Compound	Space group	Case	Functional	Bader charge of Os (in the lowest state) [e]	Magnetic moment of Os (in the lowest state) [μB]	Relaxation volume (in the lowest state) [Å³]	Shortest Os-Ru distance (in the lowest state) [Å]	Shortest Os-Ti distance (in the lowest state) [Å]
RuTi	Pm-3m	Os migration by the vacancy mechanism, on Ti's site, paired with a vacancy of Ti	r2SCAN	-0.53	0	-7.6	2.63	3.00